| formula | symmetry | case | functional | theoretical electronic band gap with the voids filled by Li atoms [eV] |
|---|---|---|---|---|
| CoCrO4 | Cmcm | element: Li | r2SCAN+U | 0.34 |
| LiLaTi2O6 | Pmmm | element: Li | DFT-r2SCAN | 0.00 |
| CoAsO4 | Cmcm | element: Li | r2SCAN+U | 3.12 |
| Cr₂O₃(AsO₄) | P2₁ | - | r2SCAN+U | 0.79 |
| Al3CrV2O12 | C2/m | element: Li | DFT-r2SCAN | 0.93 |
| FeCrO₃(PO₄) | P1 | element: Li | r2SCAN+U | 1.19 |
| AlCrO₃(AsO₄) | P1 | element: Li | DFT-r2SCAN | 1.00 |
| Cu₂Mn₃O₈ | C2/m | - | r2SCAN+U | 0.18 |
| CrGeO4 | I41md | element: Li | r2SCAN+U | 2.74 |
| PbVF₇ | Pm | element: Li | r2SCAN+U | 1.54 |
| CoF4 | P21/c | element: Li | r2SCAN+U | 1.82 |
| manganese(IV) fluoride (MnF₄) | I-42m | element: Li | r2SCAN+U | 1.86 |
| Mn5O8 | C2/m | - | r2SCAN+U | 1.45 |
| Ag₃NiCl₈ | R-3 | element: Li | r2SCAN+U | 2.32 |
| BaNi₄O₈ | R-3m | - | r2SCAN+U | 0.00 |
| chromium(IV) oxide (CrO₂) | C2/m | element: Li | r2SCAN+U | 0.00 |